PET-MAD-S 1.6 (machine-learned potential) gives AuCNS [R3m, rhombohedral] a volume of 21.4 Å³/atom. MACE-MPA-0 (machine-learned potential) gives Ga2Al3PSb4 [R3m] (+4.5% shear strain between [0001] and [11-20]) a lowest optical phonon at the zone centre (negative if imaginary) of 34.12 cm⁻¹. HSE06 predicts that CsCl2 [I4/mmm, tetragonal] has a calculated smallest direct gap of 3.432 eV. PBEsol predicts that CaAu3SnGe [P-6m2, hexagonal] has a formation energy of -0.28 eV/atom. HSE06 gives ordered ZnS0.5Se0.5 [R3m, rhombohedral] a calculated band gap of 2.64 eV. PBEsol gives Mg3HgTe4 [P-43m] a volume of 33.6 Å³/atom. r2SCANh predicts that Pb2Sn2S3Se [Cm] has a calculated band gap of 0.62 eV. r2SCAN predicts that Sn2Si2CGe3 [Amm2, orthorhombic] (at 8 gigapascals) has a lattice constant a of 3.727 Å, a lattice constant b of 7.740 Å, a lattice constant c of 10.95 Å, a density of 5.504 g/cm³, a mean distance to the nearest neighbour of 2.219 Å and a shortest distance from Ge to its first shell of neighbours of 2.283 Å. PBEsol gives In4Sb3Bi [P-43m, cubic] (ε_biax = +4.5% in the (001) plane, all other strains zero) a lowest optical phonon at the zone centre (negative if imaginary) of 36.49 cm⁻¹. PET-OMat-S (machine-learned potential) predicts that Ag4Zn2Al [Cmmm] has a shear modulus (Hill average) of 26.83 GPa, a Young's modulus (Hill average) of 72.35 GPa, a Poisson's ratio (Hill average) of 0.348, a longitudinal speed of sound in a polycrystal of 3.805 km/s, a transverse speed of sound in a polycrystal of 1.835 km/s and an elastic Debye temperature of 236.4 K. PET-OMat-S (machine-learned potential) gives ordered Rb1.5K0.5O [P-4m2, tetragonal] (remark: without LO-TO splitting) a highest zone-center phonon frequency of 271 cm-1. HSE06 predicts that CdZnTe2 [Cm] has a highest zone-centre vibration of the computed cell of 172.2 cm⁻¹.